Simulation summary

We ran rev-vdW-DF2 on CH2CH on Al/Rh-terminated RhAl(110) with 15.8 preadsorbed Al atoms/nm² (A = 1.01 nm²) (remark: the surface itself rearranges) and found that its smallest bond length between C of the adsorbate and Al of the surface is 1.99 Å, its max. C-H bond length (adsorbate) is 1.11 Å and its adsorbate C–C bond length is 1.54 Å.